| compound | space group | case | theory | DOS near E_F (about ±0.2 eV) [states/eV per atom] |
|---|---|---|---|---|
| rhombohedral TiTa2NbC4 | No. 160 | under biaxial strain of +2% in the (0001) plane, other dimensions fixed | rev-vdW-DF2 | 0.328 |